Simulation summary

crystal; space group; theory; result
B14Se2S3; Cm; r²SCAN+rVV10; "volumetric mass density 2.94 g/cm³; crystal binding energy relative to isolated atoms 5.66 eV per atom"
La3US4; Cmmm; GGA-PBE; "volumetric mass density 6.69 g/cm³; E_compound − E_competing phases 47 meV atom⁻¹; crystal binding energy relative to isolated atoms 5.83 eV per atom; electronic DOS g(E_F) 1.16 per eV per atom"